Calculated properties

When Ibam SiS2(010) on Pm-3m SrTiO3(100) is calculated with r2SCAN+rVV10, the work of separation is 0.420 J/m², the shortest distance across is 2.82 Å and the interface dipole is -0.940 eV.

We ran r2SCAN+rVV10 on B1 potassium fluoride (100) on orthorhombic antimony trisulfide (100), coincidence cell 2 and found that its work of separation is 0.207 J/m², its shortest distance across is 2.33 Å and its interface dipole is -1.08 eV.

We ran r2SCAN+rVV10 on ruthenium(0001) bonded to MoN-terminated molybdenum mononitride (112̄0) and found that its work of separation is 4.41 J/m², its work of adhesion (at most twice the metal's surface energy) is 4.41 J/m², its contact angle is 68.9 degrees and its spacing is 1.89 Å.

We ran r2SCAN+rVV10 on cubic magnesium silicide (111) on rhombohedral potassium bromate (112̄0) and found that its work of separation is 0.912 J/m², its shortest distance across is 1.87 Å and its interface dipole is -0.588 eV.

When cubic barium selenide (100) on cubic Li₂AgSb(100) is calculated with r2SCAN+rVV10, the work of separation is 0.834 J/m², the shortest distance across is 2.75 Å and the interface dipole is -1.15 eV.

We ran r2SCAN+rVV10 on hexagonal molybdenum diselenide (0001) on tetragonal tellurium dioxide (101) and found that its work of separation is 0.269 J/m², its shortest distance across is 3.26 Å and its interface dipole is -0.0546 eV.

We ran r2SCAN+rVV10 on I4/mcm Hf2Si(001) on Fm-3m CaS(100) (remark: this method failed a lab check: work of separation) and found that its work of separation is 1.19 J/m².

We ran r2SCAN+rVV10 on cubic indium arsenide (110) on tetragonal bismuth oxyselenide (103) and found that its work of separation is 0.732 J/m², its shortest distance across is 2.17 Å and its interface dipole is 0.292 eV.

When hexagonal tungsten carbide (112̄0) on M'-type gadolinium tantalate (001) is calculated with r2SCAN+rVV10 (remark: this method failed a lab check: work of separation), the work of separation is 2.37 J/m².

We ran r2SCAN+rVV10 on olivine-type beryllium aluminate (100) on monoclinic lanthanum disilicate (001) and found that its work of separation is 2.00 J/m², its shortest distance across is 1.78 Å and its interface dipole is 0.513 eV.

We ran r2SCAN+rVV10 on tetragonal InGaAs₂(001) [zincblende (100)] on orthorhombic copper antimony disulfide (001) and found that its work of separation is 0.641 J/m², its shortest distance across is 2.60 Å and its interface dipole is 0.178 eV.

When tungsten(110) bonded to zirconium nitride (001) is calculated with r2SCAN+rVV10, the work of separation is 3.39 J/m², the work of adhesion (at most twice the metal's surface energy) is 3.39 J/m², the contact angle is 97.7 degrees and the spacing is 2.36 Å.